formula & system & functional & remark & energy to detach one atom as an isolated adatom [eV] \\
\hline
Mn_5 cluster on β-Si$_3$N$_4$(10-10) with 4.5 NH$_2$ and 4.5 NH groups per nm² & most stable configuration found, no reaction with the surface & DFT-PBEsol & the same calculation in r2SCAN+rVV10 missed its lab check; may include a change of the surface itself & 2.08 \\
cluster of 3 Nb atoms on the bare GaAs(110) surface & most stable configuration found, no reaction with the surface & DFT-PBEsol & the same calculation in r2SCAN+rVV10 missed its lab check; an atom lies within the surface; rests on an intact structure that is metastable against reacting with the surface; the flat form isn't level & 2.68 \\
cluster of 5 Mo atoms on the bare GaN(10-10) surface & most stable configuration found, no reaction with the surface & DFT-PBEsol & the same calculation in r2SCAN+rVV10 missed its lab check; the intact adatom is only metastable; rests on an intact structure that is metastable against reacting with the surface & 2.25 \\